First-principles data

Crystal	Space group	Case	Method	Remark	Volume [Å^3/atom]
BaCaAu2P2	P-3m1	-	r2SCAN-L	-	23.2
tetragonal FeCu4S4	I-42m	-	r2SCAN+rVV10	-	16.4
trigonal B4Al2PSb5	P3m1	-	DFT (r2SCAN)	-	20.2
trigonal HfNbGaC	P-3m1	-	DFT-PBEsol	-	15.0
BaGd2O3	P-3m1	-	MACE-MPA-0 (machine-learned potential)	not the ground state	17.1
MoAuSe4	P2/m	-	r2SCAN+rVV10	-	22.6
hexagonal Ba3GaN3	P6_3/m	-	PET-OMat-S+D3(BJ) (machine-learned potential)	-	22.8
tetragonal SrInAlTe4	P4/nbm	-	DFT (r2SCAN)	-	35.8
Ca2NCl	R-3m	-	PET-OMat-S+D3(BJ) (machine-learned potential)	-	18.6
orthorhombic SrAg2GeS4	I222	-	DFT-PBEsol	-	21.7
monoclinic TaTiC	Cm	-	DFT-PBEsol	-	13.2
cubic Ba2HfZrO6	Fm-3m	pressure: 10 GPa	MS1	-	14.0
trigonal Ti2Mo2Se5Te3	P3m1	biaxial ε∥ = +3%, (0001) plane	rVV10	-	25.0
tetragonal Zn4S2SeTe	I-42m	-	PET-MAD-S 1.6 (machine-learned potential)	-	22.5
monoclinic MgPb2SnTe2S2	P2/m	-	hybrid DFT (HSE06)	-	28.2
rhombohedral In4Al3P7	R3m	-	PBEsol+D3(BJ)	-	22.9